Computed values

With rev-vdW-DF2, we obtain for the reaction B2* → 2 B* on Ir(211) (remark: this method missed its lab check; the saddle has no imaginary mode on a rigid slab; the barrier may be too low, as DFT didn't follow the whole path) an activation barrier from the adsorbed reactant of 0.24 eV. With rev-vdW-DF2, we obtain for Ti(CH3)Cl3* dissociation into Ti(CH3)Cl2* and Cl* on the Si-terminated C49-TiSi2(021) surface (a < c < b) (remark: this method missed its lab check; DFT didn't follow the whole path) an activation barrier from the adsorbed reactant of 0.13 eV and an energy of the transition state relative to the gas-phase reactant of -0.32 eV.